Calculated properties

Compound  System  Functional  Remark  Result
Y-doped Cu Σ5 (310)[001] symmetric tilt grain boundary (fcc)  substituting on the most open Cu site, one solute atom per 0.81 nm²  r2SCAN  this method missed its lab check  segregation energy from a substitutional site in bulk Cu (negative if bound) -2.26 eV
rutile GeO2  interstitial nitrogen  r2SCAN  -  distance from the N atom to its nearest neighbour, O (charge +3) 1.39 Å